First-principles data

crystal; system; method; remark; result
amorphous InGaZnO4 of low density (4.75 g/cm³); "In atom (bonded to 5 O; to 6 O without the defect; 2.50 Å from the defect) at an O vacancy (charge 0; the missing O was bonded to 2 In and 1 Zn; nearest metals In at 1.8 Å, Zn at 2.2 Å, In at 2.5 Å, Ga at 3.3 Å and In at 3.6 Å)"; HSE06 on r2SCAN geometries; "such values missed their lab check, which had only other elements; a learned potential made the glass; includes a lasting rearrangement of the glass"; ¹¹⁵In C_Q 250 MHz
α-cristobalite SiO2(101) with 4.9 single Si-OH groups per nm²; "reaction O-Hf(NEtMe)3* + MeOH → O-Hf(NEtMe)2(OMe)* + HNEtMe (co-reactant's ligand exchange; following O-H* + Hf(NEtMe)4 → O-Hf(NEtMe)3* + HNEtMe; the grafted Hf is bonded to one O and one OH of the surface), 1.63 nm² cell"; ωB97M-V//r2SCAN+rVV10; "r2SCAN+rVV10 missed its lab check on barriers; a barrierless path may exist"; "Ea from the adsorbed state 0.28 eV; transition state energy with respect to the isolated reactants -0.57 eV; reverse activation barrier measured from the adsorbed final state 0.44 eV; overall activation energy, largest rise from any state to a later one, with desorption included 0.74 eV"
Ru(0001) (clean surface); "tetrakis(dimethylamido)titanium adsorbed on a full inhibitor layer of (dimethylamino)trimethylsilane (bound by SiMe3(NMe2) → SiC5H14N* + ½ H2; 1.9 per nm²), 1.57 nm² cell"; r2SCAN+rVV10; not checked against measurements; energy change on adsorption of the intact molecule (negative if bound) -0.69 eV
amorphous HfO2 with 6.7 OH per nm²; "HfI4 adsorbed on a full inhibitor layer of (dimethylamino)trimethylsilane (bound by SiMe3(NMe2) + H* → SiC3H9* + C2H7N; 2.5 per nm²), less one molecule per cell,, 1.19 nm² cell, gas at 10 Pa"; transition-state theory on r2SCAN+rVV10; "not checked against measurements; it binds more strongly between the inhibitors; one patch of a glass that a learned potential made; with estimated vibrations"; log10(equilibrium coverage) of the molecularly adsorbed species at 250 °C, as a fraction of sites and with reactions neglected -2.6